Simulation summary

D023 Al3Zr (I4/mmm, #139), neutral Zr(Al) (site 1 of 3), 40-atom supercell
functional: DFT-r2SCAN
mean outward shift of the defect site's first shell of neighbours: 0.044 Å
largest shift of a host atom: 0.084 Å

HfO6SnSr2 (I4/m, #87), neutral V(Sr), 30-atom supercell
functional: DFT-PBEsol
mean outward shift of the defect site's first shell of neighbours: 0.138 Å
largest shift of a host atom: 0.279 Å